formula  symmetry  system  method  remark  result
Zr2Mg2SrO7  No. 44  -  DFT-r2SCAN  -  mean atomic volume 12.6 Å³/atom
PbFe2Sr3O9  No. 164  -  vdW-DF2  -  net magnetization 0.49 Bohr magnetons per atom
MoWSe3Te  No. 156  -  r2SCAN+rVV10  -  calculated lowest direct bandgap 0.779 eV
B11 AuTi  No. 129  -  PET-OMat-S (machine-learned potential)  without LO-TO splitting  ω_max(Γ) 276 cm^-1
antiperovskite InNi3N  -  -  DFT-PBEsol  -  formation energy from the elements -0.17 eV atom⁻¹
AlIn3PAs3  No. 156  -  DFT (LDA)  doubtful: the gap is so narrow that the bands may be crossed or inverted  calculated lowest direct bandgap 0.133 eV
PdKCsI3Cl  No. 6  -  DFT-PBEsol  -  me* 0.66 m0
PbKSb  No. 186  -  DFT-PBEsol  doubtful  direction-averaged optical dielectric constant 13.88; mean κ_lat (T = 300 K) 1.154 W/mK; κL (⊥ c, 300 K) 1.297 W/mK; κL along the c axis at room temperature 0.868 W/mK; isotopically pure lattice thermal conductivity κ_pure at room temperature, averaged over x, y and z 1.156 W/mK; static refractive index n(0) averaged over directions 3.725
Mg2SrBa2As4  No. 12  -  DFT-PBEsol  -  formation energy from the elements -1.01 eV atom⁻¹
CuCsSe  No. 63  +2.4% uniaxial strain along [100], other dimensions held  DFT-PBEsol  without LO-TO splitting  ω_max(Γ) 338 cm^-1
ZnMg3Na2K2P4  No. 42  -  DFT-r2SCAN  doubtful  reciprocal of the direction-averaged inverse hole effective mass 0.741 m0
Zn3CdMgTe5  No. 160  -  DFT (LDA)  -  mean atomic volume 29.6 Å³/atom